crystal  case  functional  remark  net Rh GPC at 100 °C [atoms/nm²]  net Rh GPC at 200 °C [atoms/nm²]  net Rh GPC at 300 °C [atoms/nm²]  net Rh GPC at 400 °C [atoms/nm²]
thermal ALD of Rh from Rh(MeCp)(1,3-chd) and H2 (precursor first) on Rh(211)  doses: 10 Pa for 2 s then 100 Pa for 10 s, with 5 s purges, chd: 1,3-cyclohexadiene  a mean-field microkinetic model on RPBE//rev-vdW-DF2 (worse than guessing on published processes)  this model missed its lab check; every site acts as a step edge in the model; the precursor already loosens a ligand as it lands; the model has no sink for the precursor's carbon, so any that stays limits growth; unlimited, CVD-like growth from an endless supply of gas, with solid C favoured  0.40  0.30  0.30  0.30